Calculated properties

Ge, complex formed by the oxygen interstitial and sulfur on a lattice site, at the measured lattice, charge +2, atom: Ge with 1 O at 1.76 Å, 2 Ge at 2.44 Å and 1 S at 2.45 Å, 1.8 Å from the defect; r2SCAN ΔSCF (remark: such values missed their lab check; one k-point can split like atoms by about 0.3 eV; less sure, as charge may have moved towards the hole); final-state contribution to the Ge 2p core-level shift relative to the perfect crystal: 0.29 eV